Calculations on the reaction MoO2F2(g) + (CH3)2NNH2(g) → Mo(s) + 2 HCN(g) + 2 H2O(g) + 2 HF(g) with optB88-vdW//rev-vdW-DF2 (remark: this method missed its lab check, putting depositions too far uphill) yield a ΔE_elec of reaction of 3.60 eV, a reaction free energy at 200 °C with each gas at 1 bar of 0.54 eV, a reaction free energy at 300 °C with each gas at 1 bar of -0.05 eV and a reaction free energy at 400 °C with each gas at 1 bar of -0.63 eV. Calculations on the reaction IrCl(CO)3(g) + 1/4 N2H4(g) → Ir(s) + 3 CO(g) + 1/4 N2(g) + HCl(g) with rev-vdW-DF2 (remark: this method missed its lab check, putting depositions too far uphill) yield a ΔE_elec of reaction of 1.88 eV, a reaction free energy at 200 °C with each gas at 1 bar of -0.32 eV, a reaction free energy at 300 °C with each gas at 1 bar of -0.72 eV and a reaction free energy at 400 °C with each gas at 1 bar of -1.12 eV. With RPBE//rev-vdW-DF2, we obtain for RuCl4(g) + 4 SiH(CH3)3(g) → Ru(s) + 4 SiCl(CH3)3(g) + 2 H2(g) (remark: this method missed its lab check, putting depositions too far uphill) a ΔE_elec of reaction of -5.30 eV, a reaction free energy at 200 °C with each gas at 1 bar of -5.64 eV, a reaction free energy at 300 °C with each gas at 1 bar of -5.70 eV and a reaction free energy at 400 °C with each gas at 1 bar of -5.76 eV. With r2SCAN+rVV10//rev-vdW-DF2, we obtain for the reaction Rh(acac)(CO)2(g) → Rh(s) + 3/2 C2H2(g) + 4 CO(g) + 2 H2(g) (acac: acetylacetonate) (remark: this method missed its lab check, putting depositions too far uphill) a ΔE_elec of reaction of 8.67 eV, a reaction free energy at 200 °C with each gas at 1 bar of 3.37 eV, a reaction free energy at 300 °C with each gas at 1 bar of 2.44 eV and a reaction free energy at 400 °C with each gas at 1 bar of 1.50 eV.